Calculated properties

Compound  Symmetry  Case  Functional  Remark  Result
gallium nitride  -  Si(Ga)-Li(Ga) associate, charge -1, Cs symmetry, local vibrational mode: the 3rd highest of 5 found about its light atoms  r2SCAN  further local modes may be missing; may lie within the host's longitudinal optical band  ²⁸Si→³⁰Si isotope shift of the harmonic frequency for the defect's Si atom -4.7 cm⁻¹
bixbyite In2O3  Ia-3  C on O's site next to Ge on In's site, charge +3, C1 symmetry, local vibrational mode: the 3rd highest of 4  r2SCAN  its lab check passed, but had no case like this  harmonic isotopic shift Δν relative to ¹²C on ¹³C labeling of the defect's C atom -6.3 cm⁻¹
4H-silicon carbide  -  Hᵢ-Si(C) associate, 4H polytype, charge +1, Cs symmetry, local vibrational mode: the 3rd highest of 3, mostly of atoms other than the defect's H, in a phonon gap  r2SCAN  its lab check passed, but had no case like this  harmonic frequency shift on replacing the defect's hydrogen with deuterium -5.0 cm⁻¹; ratio of harmonic wavenumbers before and after replacing the H atom in the defect with deuterium 1.007; ²⁸Si→³⁰Si isotope shift of the harmonic frequency for one Si atom 1.48 Å from the defect's H -8.4 cm⁻¹
quartz (silica)  P3₂21, No. 154  C(Si)-B(Si) associate, charge 0, C1 symmetry, local vibrational mode: the 6th highest of 6, in a phonon gap  r2SCAN  its lab check passed, but had no case like this  ¹¹B→¹⁰B isotope shift of the harmonic frequency for the defect's B atom 7.0 cm⁻¹
silicon  -  Fᵢ-Sb(Si) associate, charge 0, C3v symmetry, local vibrational mode: the only one, mainly a stretch of Si-F  r2SCAN  -  ²⁸Si→³⁰Si isotope shift of the harmonic frequency for one Si atom 1.75 Å from the defect's F -3.9 cm⁻¹
h-BN  P63/mmc  vacancy of N next to interstitial H, at the measured lattice, charge -1, C1 but nearly Cs symmetry, local vibrational mode: the only one, mainly a stretch of B-H  r2SCAN  -  harmonic frequency shift on replacing the defect's hydrogen with deuterium -724.9 cm⁻¹; ratio of harmonic wavenumbers before and after replacing the H atom in the defect with deuterium 1.355; Δω_harm (¹¹B → ¹⁰B, one B at 1.17 Å from the defect H atom) 11.1 cm⁻¹
zircon-type hafnium silicate  -  P(Si)-N(O) associate, charge -2, Cs symmetry, local vibrational mode: the 3rd highest of 3, in a phonon gap  r2SCAN  its lab check passed, but had no case like this  isotopic shift in harmonic frequency on replacing the defect's ¹⁴N with ¹⁵N -7.9 cm⁻¹; harmonic wavenumber shift Δν for ¹⁸O-for-¹⁶O substitution at one oxygen atom 2.54 Å from the defect's nitrogen -19.4 cm⁻¹
gallium arsenide  -  Si(Ga)-Si(As) associate, charge 0, C3v symmetry, local vibrational mode: the 2nd highest of 4, 2-fold degenerate  r2SCAN  -  Δω_harm (²⁸Si → ³⁰Si, both defect Si atoms) -10.7 cm⁻¹
beta-silicon nitride  -  Hᵢ-Mg(Si) associate, charge -1, C1 symmetry, local vibrational mode: the highest of 3 found about its light atoms, mainly a stretch of N-H  r2SCAN  further local modes may be missing; rough, as the stretch pulls hard on its neighbours  harmonic frequency shift on replacing the defect's hydrogen with deuterium -793.1 cm⁻¹; ratio of harmonic wavenumbers before and after replacing the H atom in the defect with deuterium 1.369; harmonic wavenumber shift Δν for ¹⁵N-for-¹⁴N substitution at one nitrogen atom 1.04 Å from the defect's hydrogen -6.1 cm⁻¹
rutile tin dioxide  P4₂/mnm, No. 136  Oᵢ defect, charge +1, C1 but nearly C2 symmetry, local vibrational mode: the 2nd highest of 2, in a phonon gap  r2SCAN  its lab check passed, but had no case like this  harmonic wavenumber shift Δν on substituting ¹⁸O for ¹⁶O at the defect's oxygen site -8.7 cm⁻¹; Δω_harm (¹⁶O → ¹⁸O, one O at 1.33 Å from the defect O) -11.5 cm⁻¹
cubic carbon  Fd-3m, No. 227  Hᵢ defect, charge 0, D3d symmetry, local vibrational mode: the only one  r2SCAN  rough, as the stretch pulls hard on its neighbours  harmonic frequency shift on replacing the defect's hydrogen with deuterium -762.9 cm⁻¹; ratio of harmonic wavenumbers before and after replacing the H atom in the defect with deuterium 1.399
orthorhombic disilicon dinitride oxide  Cmc2₁, No. 36  Hᵢ-B(Si) associate, charge 0, C1 symmetry, local vibrational mode: the highest of 2, mainly a stretch of O-H  r2SCAN  -  harmonic frequency shift on replacing the defect's hydrogen with deuterium -1032.4 cm⁻¹; ratio of harmonic wavenumbers before and after replacing the H atom in the defect with deuterium 1.374; harmonic wavenumber shift Δν for ¹⁸O-for-¹⁶O substitution at one oxygen atom 0.96 Å from the defect's hydrogen -12.4 cm⁻¹
baddeleyite (zirconium dioxide)  -  Nb(Zr)-C(O) associate, charge -1, at a 4-fold site of O, C1 symmetry, local vibrational mode: the only one, mainly a stretch of Nb-C  r2SCAN  its lab check passed, but had no case like this  harmonic isotopic shift Δν relative to ¹²C on ¹³C labeling of the defect's C atom -27.9 cm⁻¹
sapphire (aluminum oxide)  -  N(O)-C(O) associate, charge +3, C1 symmetry, local vibrational mode: the 2nd highest of 2, shared by the defect's C and N  r2SCAN  its lab check passed, but had no case like this; may lie within the host's longitudinal optical band  isotopic shift in harmonic frequency on replacing the defect's ¹⁴N with ¹⁵N -8.4 cm⁻¹; harmonic isotopic shift Δν relative to ¹²C on ¹³C labeling of the defect's C atom -11.5 cm⁻¹; harmonic wavenumber shift Δν for ¹⁸O-for-¹⁶O substitution at one oxygen atom 1.47 Å from the defect's carbon -5.3 cm⁻¹
Cu2O  Pn-3m  interstitial H next to interstitial H, charge 0, C1 symmetry, local vibrational mode: the 3rd highest of 6 found about its light atoms  r2SCAN  the structure may be metastable in r2SCAN; the defect has a further local mode, which wasn't calculated  harmonic isotopic wavenumber shift for H → D substitution at both H sites of the defect -356.4 cm⁻¹; harmonic isotopic frequency ratio ω_H/ω_D (D substituted at both H sites of the defect) 1.396
monoclinic IGZO  P2/m, No. 10  Si(Ga)-N(O) associate, Ga and Zn ordered in rows, charge +1, C1 symmetry, local vibrational mode: the 3rd highest of 4  r2SCAN  its lab check passed, but had no case like this  ²⁸Si→³⁰Si isotope shift of the harmonic frequency for the defect's Si atom -0.6 cm⁻¹; isotopic shift in harmonic frequency on replacing the defect's ¹⁴N with ¹⁵N -6.1 cm⁻¹